First-principles data

tetragonal intermetallic HfRuPtGa (space group I-4m2, #119) / r²SCAN / incompressibility 211 GPa
orthorhombic Cu1 Sb1 Se1 (space group Pmn21, #31) / r²SCAN / incompressibility 73 GPa
tetragonal intermetallic Sr2MgIn4Ga3 (space group P-4m2, #115) / r²SCAN / incompressibility 46 GPa
Fe2TaGe (space group Fm-3m) / r²SCAN / incompressibility 194 GPa
Nb2InC MAX phase (space group P63/mmc, #194) / r²SCAN / incompressibility 170 GPa
orthorhombic B4 Ba1 Se7 (space group Pmn21, #31) / r²SCAN / incompressibility 56 GPa
monoclinic Ca2 P1 Sb1 Zn1 (space group P21/m, #11) / r2SCAN+rVV10 / incompressibility 41 GPa
Y3Mg3IrPtCu (space group P-6) / r²SCAN / incompressibility 83 GPa
trigonal Ge2 O7 Pb2 Rb2 (space group P-3m1, #164) / r²SCAN / incompressibility 42 GPa
tetragonal Au1 Cu2 Pt1 Ti2 Zn2 (space group P-4m2, #115) / r²SCAN / incompressibility 160 GPa
Zr3CuAl3Si2 (space group P-62m) / r²SCAN / incompressibility 136 GPa
cubic O4 Si1 V2 (space group Fd-3m, #227) / r2SCAN+U / incompressibility 204 GPa
rhombohedral As1 Sb1 Sn1 Zn1 (space group R3m, #160) / r2SCAN+rVV10 / incompressibility 52 GPa
rhombohedral Pd2Te3 (palladium telluride) (space group R-3, #148) / r²SCAN / incompressibility 58 GPa
triclinic (NH4)2Mo4O13 / r2SCAN+rVV10 / incompressibility 35 GPa
triclinic O2 Te1 (space group P-1, #2) / r²SCAN / incompressibility 28 GPa; vs lab value: O2 Te1 (tetragonal, P41212): bulk modulus 46.75 GPa (298 K, isothermal, Hill average from single-crystal constants, ultrasonic pulse)
CuAuGa2Se4 (space group I-42m) / r²SCAN / incompressibility 66 GPa
leonardsenite (MgAlF5·2H2O) / r²SCAN / incompressibility 72 GPa
tetragonal intermetallic NiPd3 (space group P4/mmm, #123) / r²SCAN / incompressibility 187 GPa
orthorhombic intermetallic ScRh2Sn2 (space group Pmmn, #59) / r²SCAN / incompressibility 131 GPa
monoclinic Ba3AlN3 (barium aluminum nitride) (space group P21/c, #14) / r²SCAN / incompressibility 64 GPa
rhombohedral Sn2BiSb2 (tin bismuth antimonide) (space group R-3m, #166) / r2SCAN+rVV10 / incompressibility 56 GPa
rhombohedral intermetallic La4Zn3Ga (space group R-3m, #166) / r²SCAN / incompressibility 50 GPa
monoclinic B2 Co1 Cu2 O6 (space group P21/c, #14) / r2SCAN+U / incompressibility 112 GPa
monoclinic Ca1 Co3 O14 P4 (space group P21/c, #14) / r2SCAN+U / incompressibility 102 GPa
tetragonal intermetallic CaLa3Zn2 (space group P4/mmm, #123) / r²SCAN / incompressibility 30 GPa
triclinic Au1 Cl8 H2 Tl1 (space group P-1, #2) / r2SCAN+rVV10 / incompressibility 10 GPa
hexagonal intermetallic SrCu4Al6 (space group P-6m2, #187) / r²SCAN / incompressibility 96 GPa
tetragonal intermetallic MnAl2 (space group I41/amd, #141) / r²SCAN / incompressibility 96 GPa
Y5ZnTe4 (space group I4/m) / r2SCAN+rVV10 / incompressibility 62 GPa
trigonal S1 Se2 Y3 (space group P-3m1, #164) / r²SCAN / incompressibility 88 GPa
monoclinic As2 Bi1 La6 S3 (space group C2/m, #12) / r2SCAN+rVV10 / incompressibility 74 GPa